Simulation summary

| formula | symmetry | functional | remark | ΔHf [eV per atom] |
|---|---|---|---|---|
| hexagonal GaSc3 | No. 194 | r²SCAN | - | -0.36 |
| orthorhombic Cr2KF7 | No. 65 | r²SCAN+rVV10 | not the ground state; doubtful: it includes the strain energy of another functional's geometry | -3.03 |